{"compound": "Pd7Fe2(0001) surface", "space_group": "P-31m", "method": "r2SCAN", "surface energy σ [J m⁻²]": 1.31}
{"compound": "GdGe39SbTe8Se31", "space_group": "P1", "method": "HSE06", "computed band gap E_g [eV]": 1.25}
{"compound": "SiSF2", "space_group": "Amm2", "method": "r2SCAN", "ΔE_f [eV per atom]": -2.36}
{"compound": "Mo7WEr8O24", "space_group": "P21/c", "system": "neutral molybdenum-site vacancy (V_{Mo})", "method": "r2SCAN+U", "remark": "4f moments left out", "change in total supercell magnetisation on introducing a vacancy [μ_B]": 2}
{"compound": "BaYSbS", "space_group": "P4/nmm", "method": "r2SCAN+rVV10", "density [g/cc]": 5.11, "formation energy with respect to competing phases [meV atom⁻¹]": 46, "cohesive energy (E_coh) [eV per atom]": 4.99, "N(E_F) [per eV per atom]": 0.07}
{"compound": "InScO3", "space_group": "Ibca", "method": "r2SCAN", "shear modulus [GPa]": 70, "Young modulus [GPa]": 187}
{"compound": "LiSbS2", "space_group": "R-3", "method": "r2SCAN+D4", "density [g/cc]": 3.71, "formation energy with respect to competing phases [meV atom⁻¹]": 15}
{"compound": "Sr12Ge3SiO8", "space_group": "I23", "method": "r2SCAN", "shear modulus [GPa]": 37, "Young modulus [GPa]": 92}